Relaxed structures from a DFT study of SiBr2 adsorbed on Si-terminated HfSi(210) (axes b < c < a)

They can include metastable forms and reference structures, such as a clean host or a free molecule. Learned potentials proposed many of the starting structures, and made any amorphous part.

A slab (Br2Hf24Si25), relaxed in rev-vdW-DF2 with the first 20 atoms held:
51
Lattice="11.48 0 0 -4.7718 9.3161 0 0 0 22.5" pbc="T T F"
Si 0.788 1.233 6
Si 4.815 4.577 6
Si -1.598 5.891 6
Si 2.429 9.235 6
Hf 9.566 1.217 6.156
Hf 3.223 2.393 6.156
Hf 7.18 5.875 6.156
Hf 0.837 7.051 6.156
Hf 6.514 2.595 6.669
Hf 0.172 3.771 6.669
Hf 4.129 7.253 6.669
Hf -2.214 8.428 6.669
Si 4.923 0.411 6.825
Si 8.95 3.754 6.825
Si 2.537 5.069 6.825
Si 6.564 8.412 6.825
Si 2.329 3.303 8.543
Si 7.395 4.618 8.543
Si -0.057 7.961 8.543
Si 5.009 9.276 8.543
Hf 4.69 4.61 8.749
Hf 0.741 1.104 8.765
Hf -1.639 5.76 8.753
Hf 2.297 9.27 8.758
Hf 4.026 1.352 9.231
Hf 9.181 2.485 9.247
Hf 6.798 7.146 9.242
Hf 1.636 5.996 9.257
Si 4.068 7.178 9.349
Si 6.457 2.521 9.363
Si 0.078 3.756 9.387
Si -2.302 8.417 9.353
Hf 2.261 3.288 11.173
Hf 7.39 4.521 11.183
Hf -0.147 8.019 11.208
Hf 5.002 9.175 11.186
Si 4.969 3.315 11.336
Si -2.526 6.721 11.289
Si 2.595 7.963 11.316
Si -0.145 2.068 11.355
Hf 1.603 0.091 11.636
Hf 6.746 1.224 11.638
Hf 4.42 5.903 11.613
Hf -0.787 4.733 11.777
Si 1.74 5.768 12.038
Si 3.993 1.218 12.054
Si 9.037 2.515 12.053
Si 6.699 7.199 12.067
Si 0.377 7.131 13.597
Br -0.914 5.208 14.471
Br 1.719 7.521 15.392

A slab (Br2Hf24Si25), relaxed in rev-vdW-DF2 with the first 20 atoms held:
51
Lattice="11.48 0 0 -4.7718 9.3161 0 0 0 22.5" pbc="T T F"
Si 0.788 1.233 6
Si 4.815 4.577 6
Si -1.598 5.891 6
Si 2.429 9.235 6
Hf 9.566 1.217 6.156
Hf 3.223 2.393 6.156
Hf 7.18 5.875 6.156
Hf 0.837 7.051 6.156
Hf 6.514 2.595 6.669
Hf 0.172 3.771 6.669
Hf 4.129 7.253 6.669
Hf -2.214 8.428 6.669
Si 4.923 0.411 6.825
Si 8.95 3.754 6.825
Si 2.537 5.069 6.825
Si 6.564 8.412 6.825
Si 2.329 3.303 8.543
Si 7.395 4.618 8.543
Si -0.057 7.961 8.543
Si 5.009 9.276 8.543
Hf 0.74 1.113 8.748
Hf 4.689 4.619 8.751
Hf -1.653 5.774 8.759
Hf 2.3 9.28 8.751
Hf 4.034 1.343 9.249
Hf 9.182 2.48 9.241
Hf 1.644 5.999 9.235
Hf 6.795 7.144 9.235
Si 0.078 3.771 9.339
Si 6.464 2.532 9.383
Si 4.065 7.189 9.351
Si -2.316 8.446 9.419
Hf 2.256 3.404 11.168
Hf 7.404 4.554 11.178
Hf -0.117 8.007 11.197
Hf 5.016 9.188 11.18
Si -0.125 2.096 11.298
Si 5.001 3.373 11.322
Si 2.597 7.976 11.304
Si -2.514 6.755 11.356
Hf -0.772 4.759 11.622
Hf 4.355 5.908 11.62
Hf 6.774 1.238 11.757
Hf 1.565 0.095 11.919
Si 3.948 1.358 12.028
Si 9.101 2.569 12.03
Si 6.656 7.145 12.013
Si 1.625 5.869 12.05
Si 0.018 9.151 13.598
Br 1.23 0.248 14.429
Br 6.801 1.032 14.436

A slab (Br2Hf24Si25), relaxed in rev-vdW-DF2 with the first 20 atoms held:
51
Lattice="11.48 0 0 -4.7718 9.3161 0 0 0 22.5" pbc="T T F"
Si 0.788 1.233 6
Si 4.815 4.577 6
Si -1.598 5.891 6
Si 2.429 9.235 6
Hf 9.566 1.217 6.156
Hf 3.223 2.393 6.156
Hf 7.18 5.875 6.156
Hf 0.837 7.051 6.156
Hf 6.514 2.595 6.669
Hf 0.172 3.771 6.669
Hf 4.129 7.253 6.669
Hf -2.214 8.428 6.669
Si 4.923 0.411 6.825
Si 8.95 3.754 6.825
Si 2.537 5.069 6.825
Si 6.564 8.412 6.825
Si 2.329 3.303 8.543
Si 7.395 4.618 8.543
Si -0.057 7.961 8.543
Si 5.009 9.276 8.543
Hf 4.689 4.61 8.746
Hf 2.305 9.263 8.745
Hf 0.751 1.109 8.765
Hf -1.65 5.772 8.774
Hf 4.027 1.334 9.236
Hf 9.169 2.483 9.211
Hf 1.64 6.001 9.237
Si 6.45 2.514 9.344
Hf 6.805 7.142 9.25
Si 4.07 7.176 9.346
Si 0.069 3.773 9.392
Si -2.306 8.421 9.403
Si -0.181 2.051 11.232
Hf 2.251 3.332 11.193
Hf 7.394 4.516 11.183
Hf -0.126 7.978 11.193
Hf 4.994 9.166 11.18
Si 4.978 3.305 11.32
Si 2.584 7.978 11.332
Si -2.512 6.726 11.382
Hf 6.743 1.223 11.609
Hf 4.367 5.889 11.614
Hf 1.574 0.108 11.788
Hf -0.771 4.722 11.782
Si 4.036 1.175 12.024
Si 9.035 2.483 11.997
Si 1.635 5.888 12.038
Si 6.662 7.152 12.052
Si 1.409 2.937 13.613
Br 0.943 0.659 14.426
Br -0.584 4.128 14.485

A slab (Br2Hf24Si25), relaxed in rev-vdW-DF2 with the first 20 atoms held:
51
Lattice="11.48 0 0 -4.7718 9.3161 0 0 0 22.5" pbc="T T F"
Si 0.788 1.233 6
Si 4.815 4.577 6
Si -1.598 5.891 6
Si 2.429 9.235 6
Hf 9.566 1.217 6.156
Hf 3.223 2.393 6.156
Hf 7.18 5.875 6.156
Hf 0.837 7.051 6.156
Hf 6.514 2.595 6.669
Hf 0.172 3.771 6.669
Hf 4.129 7.253 6.669
Hf -2.214 8.428 6.669
Si 4.923 0.411 6.825
Si 8.95 3.754 6.825
Si 2.537 5.069 6.825
Si 6.564 8.412 6.825
Si 2.329 3.303 8.543
Si 7.395 4.618 8.543
Si -0.057 7.961 8.543
Si 5.009 9.276 8.543
Hf 0.739 1.112 8.754
Hf 4.692 4.61 8.764
Hf -1.651 5.774 8.75
Hf 2.307 9.282 8.76
Hf 4.035 1.347 9.245
Hf 9.174 2.487 9.242
Hf 1.633 5.991 9.204
Hf 6.793 7.136 9.243
Si 0.068 3.763 9.339
Si -2.314 8.424 9.346
Si 6.455 2.528 9.411
Si 4.071 7.17 9.396
Hf 2.242 3.363 11.175
Hf 7.365 4.554 11.195
Hf -0.161 8.012 11.173
Si 2.524 7.965 11.228
Hf 4.987 9.199 11.198
Si -0.145 2.107 11.323
Si -2.527 6.751 11.332
Si 4.954 3.34 11.381
Hf 1.584 0.101 11.625
Hf -0.804 4.759 11.61
Hf 6.751 1.214 11.788
Hf 4.347 5.929 11.774
Si 9.049 2.595 12.02
Si 1.556 5.883 12.001
Si 6.697 7.2 12.036
Si 3.956 1.222 12.052
Si 4.164 8.732 13.6
Br 6.835 0.384 14.437
Br 3.961 6.441 14.487
